Computed values

We ran HSE06 on monoclinic PtI2Br [#15] and found that its theoretical electronic band gap is 1.06 eV.